Calculated properties

Within MS-B86bl, Cu-site Ni ($\mathrm{Ni_{Cu}}$) in MgPtCuIn (space group F$\bar{4}$3m, no. 216) (1-in-8 replacement) is found to have an electronic density of states near the Fermi level (within about 0.4 eV) of 0.322 states/eV per atom.

Ge-site Sn ($\mathrm{Sn_{Ge}}$) in Zr$_{4}$Co$_{7}$Ge$_{6}$ (space group Im$\bar{3}$m, no. 229) (1-in-12 replacement) was studied in AM05, where its electronic density of states near the Fermi level (within about 0.4 eV) equals 0.575 states/eV per atom.

Neutral antisite Cu on the Pt sublattice ($\mathrm{Cu_{Pt}}$) (next to 10 Cu and 2 Pt) in Pt$_{3}$Cu$_{5}$ (space group Cmmm, no. 65) (supercell of 32 atoms) was studied in HISS, where its electronic density of states near the Fermi level (within about 0.4 eV) equals 0.303 states/eV per atom.

Within GGA-PBEsol, Pt-site Au ($\mathrm{Au_{Pt}}$) in Cr3Si-type Mo$_{3}$Pt (1-in-8 replacement) is found to have an electronic density of states near the Fermi level (within about 0.4 eV) of 0.964 states/eV per atom.

Within GGA-PBEsol, Ba-site Ca ($\mathrm{Ca_{Ba}}$) (site 2 of 2) in Ba$_{3}$Sc$_{2}$BiO$_{9}$ (space group P$\bar{3}$m1, no. 164) (1-in-6 replacement) is found to have an electronic density of states near the Fermi level (within about 0.4 eV) of 0.620 states/eV per atom.

A neutral Sr monovacancy ($\mathrm{V_{Sr}}$) in SrAu$_{3}$Ag$_{2}$ (space group P6/mmm, no. 191) (supercell of 36 atoms) was studied in r²SCAN (remark: doubtful), where its electronic density of states near the Fermi level (within about 0.4 eV) equals 0.324 states/eV per atom.

Neutral antisite Ti on the Al sublattice ($\mathrm{Ti_{Al}}$) in TiAlTa$_{2}$C$_{4}$ (space group P2/m, no. 10) (supercell of 32 atoms) was studied in HSE, where its electronic density of states near the Fermi level (within about 0.4 eV) equals 0.189 states/eV per atom.

Within GGA-PBEsol, SrSi6 (space group Cmcm) is found to have an electronic density of states near the Fermi level (within about 0.4 eV) of 0.282 states/eV per atom.

Neutral antisite Hf on the Ti sublattice ($\mathrm{Hf_{Ti}}$) (site 2 of 3) in Hf$_{2}$Ti$_{3}$VN$_{6}$ (space group Pm, no. 6) (supercell of 24 atoms) was studied in HSE, where its electronic density of states near the Fermi level (within about 0.4 eV) equals 0.225 states/eV per atom, its spin polarization near the Fermi level equals -16.07 %, its total spin moment m$_{s}$ of the cell equals 4.888 μB and its maximum local spin moment equals 2.046 μB.

Within HSE, Ta$_{5}$Nb$_{6}$Pd (space group Immm, no. 71) is found to have an electronic density of states near the Fermi level (within about 0.4 eV) of 0.801 states/eV per atom.

Pt-site Cu ($\mathrm{Cu_{Pt}}$) (10-fold site) in ZrPt$_{7}$Ge$_{2}$ (space group Fmmm, no. 69) (1-in-21 replacement) was studied in vdW-DF2, where its electronic density of states near the Fermi level (within about 0.4 eV) equals 0.306 states/eV per atom.

Within r²SCAN, MoFePt14 (space group P4/mmm) is found to have an electronic density of states near the Fermi level (within about 0.4 eV) of 0.968 states/eV per atom, a spin polarization near the Fermi level of -0.23 % and a maximum local spin moment of 3.603 μB.

Ti3Rh4In (space group C2/m) was studied in r²SCAN, where its electronic density of states near the Fermi level (within about 0.4 eV) equals 0.720 states/eV per atom.

Sn-site As ($\mathrm{As_{Sn}}$) in CaPtSn (space group P31m, no. 157) (1-in-9 replacement) was studied in HSE, where its electronic density of states near the Fermi level (within about 0.4 eV) equals 0.360 states/eV per atom.

Within GGA-PBEsol, Au8In (space group C2/m) is found to have an electronic density of states near the Fermi level (within about 0.4 eV) of 0.318 states/eV per atom.

Neutral interstitial As ($\mathrm{As_{i}}$) in Sc$_{5}$TiAs$_{6}$ (space group C2/m, no. 12) (supercell of 36 atoms) was studied in HSE, where its electronic density of states near the Fermi level (within about 0.4 eV) equals 0.269 states/eV per atom.

Within r2SCAN+SOC, Hf$_{4}$Zr$_{10}$Ta$_{2}$ON$_{15}$ (space group P1, no. 1) is found to have an electronic density of states near the Fermi level (within about 0.4 eV) of 0.275 states/eV per atom.

Within HSE, Al-site Hg ($\mathrm{Hg_{Al}}$) (site 3 of 6) in MnCu$_{3}$Al$_{6}$ (space group P3m1, no. 156) (1-in-24 replacement) is found to have an electronic density of states near the Fermi level (within about 0.4 eV) of 0.255 states/eV per atom, a spin polarization near the Fermi level of -22.12 % and a maximum local spin moment of 3.501 μB.

Within HSE, In$_{3}$CuAl$_{3}$Ge$_{2}$ (space group P$\bar{6}$2m, no. 189) is found to have an electronic density of states near the Fermi level (within about 0.4 eV) of 0.340 states/eV per atom.

Within r²SCAN, PtBi$_{2}$Se (space group R$\bar{3}$m, no. 166) is found to have an electronic density of states near the Fermi level (within about 0.4 eV) of 0.466 states/eV per atom.

Within GGA-PBEsol, Ag substituting for Rh in ScRh2Pt (space group P4/mmm) (12.5% Ag) is found to have an electronic density of states near the Fermi level (within about 0.4 eV) of 0.889 states/eV per atom.

Pt substituting for Pd in TaPd2 (space group Immm) (1 in 18) was studied in optPBE-vdW, where its electronic density of states near the Fermi level (within about 0.4 eV) equals 0.587 states/eV per atom.

Within HSE, IrPt$_{11}$Pd$_{8}$Si$_{10}$ (space group C2, no. 5) is found to have an electronic density of states near the Fermi level (within about 0.4 eV) of 0.294 states/eV per atom.

Within r²SCAN, Au-site Ga ($\mathrm{Ga_{Au}}$) (next to 10 Au and 2 Sc) in ScAu$_{5}$ (space group P$\bar{6}$2m, no. 189) (1-in-30 replacement) is found to have an electronic density of states near the Fermi level (within about 0.4 eV) of 0.466 states/eV per atom.